Calculated properties

Task: estimate the HISS result for the (10-11) surface of Pd2AuBi4 (R-3m) (11.8 Å film).
Answer: calculated E_gap 0.00 eV

Q: What does vdW-DF2 give for S₄Sc₅SeSi (C2/m, no. 12)?
A: The electronic density of states near the Fermi level (within about 0.4 eV) is 0.240 states/eV per atom.

Task: estimate the HSE06 result for AuZn₅(101̄0) (P6̄2m, no. 189) (8.2 Å film).
Answer: calculated E_gap 0.00 eV

Q: What does r²SCAN give for MoN₄Sc₃(110) (P2/c, no. 13) (7.9 Å film)?
A: The VBM depth below vacuum is 2.68 eV.

Task: estimate the WC result for the (001) surface of CsAlSe2 (C2/c) (22.2 Å film) (remark: doubtful: it includes the strain energy of another functional's geometry).
Answer: specific surface energy 0.44 J m⁻²

Q: What does r²SCAN give for BiCuPd₅ (P4/mmm, no. 123)?
A: The volume is 16.9 Å³ per atom.

Task: estimate the PET-MAD-S 1.6+D3(BJ) (machine-learned potential) result for orthorhombic InS (Pnnm).
Answer: ΔEf -0.77 eV per atom
When it is measured, the formation enthalpy is -138.1 kJ/mol (298.15 K).

Task: estimate the r²SCAN result for CuLa₃(100) (Pnma, no. 62) (7.0 Å film).
Answer: specific surface energy 0.86 J m⁻²

Task: estimate the PBEsol result for CNTa₂(112̄0) (P3m1, no. 156) (6.5 Å film).
Answer: electron work function 4.02 eV

Task: estimate the HSEsol result for GeNi₃Pd₂Si₃(010) (Amm2, no. 38) (5.4 Å film).
Answer: electronic density of states near the Fermi level (within about 0.2 eV) 0.437 states/eV per atom

Task: estimate the r²SCAN result for CoFeP₄ (P2/m, no. 10).
Answer: unit-cell edge length a 4.882 Å, b-axis lattice constant 2.810 Å and unit cell dimension c 5.605 Å

Task: estimate the HSE06 result for Nb2Mo4IrAl (Pm).
Answer: electronic density of states near the Fermi level (within about 0.4 eV) 0.787 states/eV per atom

Task: estimate the WC result for GaInScZr(110) (P4mm, no. 99) (8.7 Å film).
Answer: electron work function 3.74 eV

Task: estimate the PET-MAD-S 1.6 (machine-learned potential) result for Ag3Au3Sn4Sb4 (P-1) (remark: doubtful: a label or description may not fit the structure that was computed).
Answer: mixing energy relative to Au₃Sn₂Sb₂ and Ag₃Sn₂Sb₂ in the C2/m structure 5.106 meV atom⁻¹

Q: What does PBEsol give for B₁₂BaY (Fm3̄m, no. 225)?
A: The electronic density of states near the Fermi level (within about 0.4 eV) is 0.071 states/eV per atom.

Task: estimate the HISS result for a sheet of WMoS2Te2 (P2/m) (3 layers) (remark: doubtful).
Answer: electron affinity χ 3.27 eV